With r²SCAN, we obtain for ordered Ge-for-Ru substitution (1 per 16 Ru sites) in Ru (space group P6₃/mmc, No. 194) (neutral Ru15Ge cell of symmetry P-6m2, in tension along [0001], other stresses relaxed) (remark: not checked against measurements; run without spin, though a magnetic state lies lower at the highest stress; earlier instabilities weren't tested; the pure host has one before its peak) a theoretical tensile strength, taken at the first true-stress peak of 33.5 GPa, an ε_eng at peak tensile stress of 11.2 % and a Δσ_ideal/σ_ideal(pure host) of -26.4 %.